Computed values

Calculations on Na$_5$Cu$_2$Ni$_3$O$_{10}$ (space group C2/m, #12) with r²SCAN+U (remark: the magnetic order is undecided) yield a maximum atomic magnetic moment μ$_{max}$ of 1.02 μB, a saturation magnetization of 0.00 T and an energetic preference for ferromagnetism over the lowest-lying alternative ordering of -5 meV per magnetic atom.

Calculations on Cs$_2$FeScO$_4$ (space group Pc, #7) with r²SCAN+U yield a maximum atomic magnetic moment μ$_{max}$ of 3.78 μB, a saturation magnetization of 0.00 T and an energetic preference for ferromagnetism over the lowest-lying alternative ordering of -3 meV per magnetic atom.

With DFT (PBE), we obtain for Li$_2$CrMoF$_8$ (space group Cmmm, #65) a maximum atomic magnetic moment μ$_{max}$ of 2.33 μB, a saturation magnetization of 0.00 T and an energetic preference for ferromagnetism over the lowest-lying alternative ordering of -11 meV per magnetic atom.

With r²SCAN+rVV10, we obtain for BaCuSi$_2$O$_6$ (space group P4/mmm, #123) a maximum atomic magnetic moment μ$_{max}$ of 0.67 μB, a saturation magnetization of 0.00 T and an energetic preference for ferromagnetism over the lowest-lying alternative ordering of -8.3 meV per magnetic atom.

Calculations on Mg2VCl6 (space group P-31m) with r²SCAN+U+rVV10 yield a maximum atomic magnetic moment μ$_{max}$ of 2.49 μB, a saturation magnetization of 0.00 T and an energetic preference for ferromagnetism over the lowest-lying alternative ordering of -1 meV per magnetic atom.

Calculations on GdScAl$_2$ (space group P4/mmm, #123) with r2SCAN meta-GGA yield a maximum atomic magnetic moment μ$_{max}$ of 7.29 μB, a saturation magnetization of 0.00 T, a magnitude of the spin polarisation of the Fermi-level density of states of 0.0 % and an energetic preference for ferromagnetism over the lowest-lying alternative ordering of -5 meV per magnetic atom.

Calculations on Th$_2$V$_2$Fe$_{15}$ (space group R-3m, #166) with r2SCAN meta-GGA yield a maximum atomic magnetic moment μ$_{max}$ of 2.81 μB, a saturation magnetization of 1.38 T and a magnitude of the spin polarisation of the Fermi-level density of states of 46 %.

With r2SCAN meta-GGA, we obtain for LiSrN$_2$ (space group Amm2, #38) (remark: the magnetic order is undecided) a maximum atomic magnetic moment μ$_{max}$ of 0.18 μB, a saturation magnetization of 0.00 T, a magnitude of the spin polarisation of the Fermi-level density of states of 0.0 % and an energetic preference for ferromagnetism over the lowest-lying alternative ordering of -1 meV per magnetic atom.

Calculations on KFeSi$_2$O$_6$ (space group C2, #5) with r²SCAN+U yield a maximum atomic magnetic moment μ$_{max}$ of 3.80 μB, a saturation magnetization of 0.00 T and an energetic preference for ferromagnetism over the lowest-lying alternative ordering of -4.6 meV per magnetic atom.

With DFT (PBE), we obtain for Co7PN (space group F-43m) a maximum atomic magnetic moment μ$_{max}$ of 1.95 μB, a saturation magnetization of 1.05 T, a magnitude of the spin polarisation of the Fermi-level density of states of 41 % and an energetic preference for ferromagnetism over the lowest-lying alternative ordering of 25 meV per magnetic atom.

Calculations on UTiC$_2$ (space group Pnma, #62) with r²SCAN+rVV10 yield a maximum atomic magnetic moment μ$_{max}$ of 0.62 μB, a saturation magnetization of 0.00 T, a magnitude of the spin polarisation of the Fermi-level density of states of 0.0 % and an energetic preference for ferromagnetism over the lowest-lying alternative ordering of -8 meV per magnetic atom.

Calculations on Rb$_8$Mn$_4$F$_{19}$ (space group Pm-3m, #221) with r²SCAN+U yield a maximum atomic magnetic moment μ$_{max}$ of 4.18 μB, a saturation magnetization of 0.14 T and an energetic preference for ferromagnetism over the lowest-lying alternative ordering of -43 meV per magnetic atom.